Calculated properties

Crystal & System & Method & Remark & Result \\
\hline
added ruthenium atom in amorphous SiOₓ at x = 1.5 & charge +1, Fermi level at mid-gap, mean over cells' lowest sites & PBEsol on r2SCAN geometries & not checked against measurements; the glass is a bond-switching model & solution energy (against bulk Ru) 2.62 eV; solution energy (against a free Ru atom) -5.15 eV \\
added Zn atom in a-SiO$_{2}$ & charge 0, mean over cells' lowest sites & r2SCAN meta-GGA & not checked against measurements; a learned potential made the glass & solution energy (against bulk Zn) 1.38 eV; solution energy (against a free Zn atom) -0.09 eV \\